DFT results

At the revPBE level, tetragonal TaNbRu2 (space group P4/mmm, no. 123) shows a formation energy of -0.29 eV/atom.
According to r2SCAN, tetragonal BaCaHf2O6 (space group I-42m, no. 121) has a mean electron effective mass of 0.82 m_e.